DFT results

trigonal Sn3SSe3Te2 (P3m1, #156) by r2SCAN-L (remark: doubtful: it includes the strain energy of another functional's geometry) => formation energy -0.29 eV/atom
tetragonal Ni2ZrSi3 (I4/mmm, #139) by MACE-MPA-0 (machine-learned potential) => formation energy -0.68 eV/atom
monoclinic InNi2 (C2/m, #12) by MACE-MPA-0 (machine-learned potential) => formation energy 0.01 eV/atom
orthorhombic RhCr (Pmma, #51) by DFT-r2SCAN => formation energy 0.09 eV/atom
rhombohedral Cu2Pt3 (R-3m, #166) by DFT-PBEsol => formation energy -0.05 eV/atom
orthorhombic In4P2AsSb (Pmm2, #25) by DFT-PBEsol => formation energy -0.14 eV/atom
V2Os (P-3m1) by RPA@r2SCAN (remark: doubtful: it includes the strain energy of another functional's geometry) => formation energy -0.29 eV/atom
trigonal HfCr4Se8 (P-3m1, #164) by DFT-PBEsol => formation energy -0.64 eV/atom